Simulation summary

a-InGaZnO₄ (cooling rate 3 K/ps), O atom (bonded to 1 In, 1 Ga and 1 Zn; 3.29 Å from the defect) at an O vacancy (charge +2; the missing O was bonded to 2 In, 1 Ga and 1 Zn; nearest metals In at 2.0 Å, Zn at 2.1 Å, Ga at 2.3 Å, In at 2.8 Å and In at 2.8 Å); HSE06 on r2SCAN geometries (remark: such values missed their lab check; a learned potential made the glass; includes a lasting rearrangement of the glass); C_Q (e²qQ/h) of ¹⁷O: 5.75 MHz